Simulation summary

- amorphous In-Zn oxide (In:Zn = 1:2), Zn atom (bonded to 4 O at 1.95 to 2.00 Å), defect-free, quenched sample 3: HSE06 on r2SCAN geometries (remark: such values missed their lab check; a learned potential made the glass) ⁶⁷Zn quadrupole coupling constant (C_Q) -19.7 MHz
- amorphous Ga-Zn oxide (Ga:Zn = 1:5), Zn atom (neighbours O at 1.91, 2.01 and 2.13 Å; H at 1.63 Å; nearest metal Zn at 2.69 Å; 1.63 Å from the defect) at an O vacancy holding one H (charge -1; as H on metal; the missing O was bonded to 1 Ga and 2 Zn; nearest metals Ga at 1.5 Å, Zn at 1.5 Å, Zn at 1.9 Å, Zn at 3.1 Å and Zn at 3.2 Å): LAK on r2SCAN geometries (remark: such values missed their lab check; a learned potential made the glass; it may ionize in a larger cell; metals trap two of the electrons, and in HSE06 such forms are almost never as stable as charge +1) ⁶⁷Zn quadrupole coupling constant (C_Q) 25.8 MHz, η$_{Q}$ 0.51
- In-Ga-Zn oxide (amorphous, 1:3:6 metal atomic ratio), Zn atom (bonded to 4 O at 1.91 to 2.06 Å), pristine, quenched model 8: r2SCAN (remark: such values missed their lab check; a learned potential made the glass) ⁶⁷Zn quadrupole coupling constant (C_Q) -21.9 MHz, η$_{Q}$ 0.30
- In-Zn-O in the amorphous phase (In:Zn at. ratio 1:5), Zn atom (bonded to 4 O; 2.67 Å from the defect) at an O vacancy holding one H (charge +1; as H on metal; the missing O was bonded to 4 Zn; nearest metals Zn at 1.9 Å, Zn at 2.0 Å, Zn at 2.2 Å, Zn at 2.3 Å and Zn at 2.7 Å): LAK on r2SCAN geometries (remark: such values missed their lab check; a learned potential made the glass) ⁶⁷Zn quadrupole coupling constant (C_Q) 11.1 MHz
- amorphous In-Zn oxide (In:Zn = 1:3), Zn atom (bonded to 4 O; 2.67 Å from the defect) at an O vacancy with one H 3.2 Å away (charge -1; as H on metal; the missing O was bonded to 4 Zn; the metals nearest to the vacant site are Zn at 1.5 Å, Zn at 1.6 Å, Zn at 2.0 Å, Zn at 2.7 Å and Zn at 3.2 Å): LAK on r2SCAN geometries (remark: such values missed their lab check; a learned potential made the glass; it may ionize in a larger cell; metals trap two of the electrons, and in HSE06 such forms are almost never as stable as charge +1) ⁶⁷Zn quadrupole coupling constant (C_Q) 30.5 MHz
- a-InGaZnO$_{4}$ obtained at a quenching rate of 270 K ps⁻¹, Zn atom (bonded to 4 O; 2.74 Å from the defect) at interstitial H (charge +1; as a hydroxyl; nearest metals Zn at 2.3 Å, Zn at 2.6 Å, In at 2.7 Å, Ga at 2.7 Å and Zn at 2.7 Å): LAK on r2SCAN geometries (remark: such values missed their lab check; a learned potential made the glass) ⁶⁷Zn quadrupole coupling constant (C_Q) 24.0 MHz
- amorphous In-Zn oxide (In:Zn = 5:1), Zn atom (bonded to 4 O; to 5 O without the defect; 2.22 Å from the defect) at an O vacancy (charge 0; the missing O was bonded to 2 In and 1 Zn; nearest metals In at 1.2 Å, In at 2.1 Å, Zn at 2.2 Å, Zn at 3.1 Å and In at 3.4 Å): r2SCAN (remark: such values missed their lab check; a learned potential made the glass) ⁶⁷Zn quadrupole coupling constant (C_Q) 31.1 MHz, η$_{Q}$ 0.69
- In-Ga-Zn oxide (amorphous, 3:2:1 metal atomic ratio), Zn atom (bonded to 3 O and 1 H; to 4 O without the defect; 1.66 Å from the defect) at an O vacancy holding one H (charge -1; as H on metal; the missing O was bonded to 1 In, 1 Ga and 2 Zn; nearest metals Ga at 1.8 Å, Zn at 1.8 Å, In at 2.4 Å, Zn at 2.4 Å and Ga at 2.6 Å): r2SCAN (remark: such values missed their lab check; a learned potential made the glass; it may ionize in a larger cell; metals trap two of the electrons, and in HSE06 such forms are almost never as stable as charge +1; the sign means little, as η is near 1) ⁶⁷Zn quadrupole coupling constant (C_Q) 16.5 MHz, η$_{Q}$ 0.90
- In-Zn-O in the amorphous phase (In:Zn at. ratio 2:1), Zn atom (bonded to 5 O at 1.99 to 2.20 Å), pristine, quenched model 7: HSE06 on r2SCAN geometries (remark: such values missed their lab check; a learned potential made the glass) ⁶⁷Zn quadrupole coupling constant (C_Q) -21.7 MHz
- In-Ga-Zn oxide (amorphous, 2:1:2 metal atomic ratio), Zn atom (bonded to 4 O; 3.78 Å from the defect) at interstitial H (charge -1; as a hydroxyl; nearest metals Zn at 2.4 Å, In at 2.5 Å, Zn at 2.6 Å, Zn at 3.0 Å and In at 3.0 Å): r2SCAN (remark: such values missed their lab check; a learned potential made the glass; it may ionize in a larger cell; metals trap two of the electrons, and in HSE06 such forms are almost never as stable as charge +1; includes a lasting rearrangement of the glass) ⁶⁷Zn quadrupole coupling constant (C_Q) -19.7 MHz, η$_{Q}$ 0.41
- Ga-Zn-O in the amorphous phase (Ga:Zn at. ratio 1:1), Zn atom (bonded to 4 O; 3.28 Å from the defect) at an O vacancy holding one H (charge +1; as H on metal; the missing O was bonded to 2 Ga and 1 Zn; nearest metals Ga at 1.6 Å, Ga at 2.0 Å, Zn at 2.5 Å, Zn at 3.1 Å and Zn at 3.3 Å): LAK on r2SCAN geometries (remark: such values missed their lab check; a learned potential made the glass) ⁶⁷Zn quadrupole coupling constant (C_Q) -18.3 MHz
- Ga-Zn-O in the amorphous phase (Ga:Zn at. ratio 1:2), Zn atom (bonded to 4 O; 3.99 Å from the defect) at an O vacancy (charge +2; the missing O was bonded to 1 Ga and 2 Zn; nearest metals Zn at 1.9 Å, Ga at 2.2 Å, Zn at 2.6 Å, Ga at 3.2 Å and Ga at 3.9 Å): HSE06 on r2SCAN geometries (remark: such values missed their lab check; a learned potential made the glass; includes a lasting rearrangement of the glass) ⁶⁷Zn quadrupole coupling constant (C_Q) 20.6 MHz
- In-Ga-Zn oxide (amorphous, 1:1:4 metal atomic ratio), Zn atom (bonded to 4 O; 3.93 Å from the defect) at interstitial H (charge +1; as a hydroxyl; nearest metals Zn at 2.3 Å, Ga at 2.6 Å, Ga at 2.7 Å, In at 2.9 Å and Zn at 2.9 Å): LAK on r2SCAN geometries (remark: such values missed their lab check; a learned potential made the glass) ⁶⁷Zn quadrupole coupling constant (C_Q) 20.2 MHz
- In-Ga-Zn oxide (amorphous, 2:1:3 metal atomic ratio), Zn atom (bonded to 4 O; 2.10 Å from the defect) at an O vacancy (charge +2; the missing O was bonded to 2 In and 1 Zn; nearest metals Zn at 2.1 Å, In at 2.4 Å, In at 2.8 Å, Zn at 3.1 Å and Zn at 3.1 Å): LAK on r2SCAN geometries (remark: such values missed their lab check; a learned potential made the glass; includes a lasting rearrangement of the glass) ⁶⁷Zn quadrupole coupling constant (C_Q) -14.5 MHz
- amorphous In-Ga-Zn oxide (In:Ga:Zn = 1:1:2), Zn atom (bonded to 4 O; 2.92 Å from the defect) at interstitial H (charge +1; as a hydroxyl; nearest metals In at 2.7 Å, In at 2.8 Å, Zn at 2.9 Å, Zn at 2.9 Å and Ga at 3.1 Å): r2SCAN (remark: such values missed their lab check; a learned potential made the glass) ⁶⁷Zn quadrupole coupling constant (C_Q) -26.6 MHz, η$_{Q}$ 0.73
- amorphous In-Ga-Zn oxide (In:Ga:Zn = 1:4:1), Zn atom (bonded to 5 O; 2.66 Å from the defect) at an O vacancy holding two H (charge +2; as one H on metal and a hydroxyl; the missing O was bonded to 3 Ga and 1 Zn; nearest metals Ga at 1.8 Å, Ga at 2.0 Å, Ga at 2.4 Å, Zn at 2.7 Å and Ga at 3.5 Å): HSE06 on r2SCAN geometries (remark: such values missed their lab check; a learned potential made the glass) ⁶⁷Zn quadrupole coupling constant (C_Q) -30.0 MHz